When P substituting for C (next to 6 Zr) in Hf3Zr3C2N4 (space group P3m1) (1 in 6) is calculated with r2SCAN, the average DOS within approximately ±0.4 eV of the Fermi level is 0.264 states/eV per atom.

We ran r2SCAN on As at the Ge position (As_Ge) (next to 3 Ge, 5 Mo and 2 Si) in monoclinic Mo3Ge4Si2 (space group C2/m, No. 12) (1 in 12) and found that its average DOS within approximately ±0.4 eV of the Fermi level is 0.186 states/eV per atom.

When Pb4SeTe3 (space group Pmmm) is calculated with PBEsol, the calculated largest E_g near the Fermi energy is 0.222 eV and the calculated energy gap between occupied and unoccupied states is 0.222 eV.

When the (10-11) face of rhombohedral intermetallic FeNi6 (space group R-3, No. 148) (8.2 Å film) is calculated with r2SCAN, the average nearest-neighbour interatomic distance is 2.392 Å, the slab thickness between the outermost nuclei is 7.399 Å and the shortest interatomic distance is 2.341 Å.

When the (311) face of L12 Fe3Ge (4.3 Å film) is calculated with PBEsol+DMFT (remark: doubtful: the cells may differ in a second way, such as a distortion that only some of them made, so their differences needn't come from the stated change), the maximum dynamically screened moment of a d shell in the paramagnetic state is 2.193 μ_B and the instantaneous d-shell moment (maximum over sites) is 2.531 μ_B.

We ran HSE06 on Al at the Zn position (Al_Zn) (site 3 of 6) in triclinic ordered ZnS0.125Se0.875 (space group P1, No. 1) (1 in 24) and found that its calculated largest E_g near the Fermi energy is 2.366 eV and its calculated energy gap between occupied and unoccupied states is 0.000 eV.

When Bi at the Ni position (Bi_Ni) (site 1 of 2) in orthorhombic nickel orthovanadate (space group Cmce, No. 64) (1 in 6) is calculated with rMS-RPBEl, the total spin magnetic moment of the cell is 9 μ_B and the largest local magnetic moment (spin contribution) is 1.561 μ_B.

We ran MACE-MPA-0 (machine-learned potential) on Ta2AuAl (space group P4mm) and found that its lowest optical-branch frequency at the BZ center (negative for an imaginary mode) is 47.57 cm⁻¹.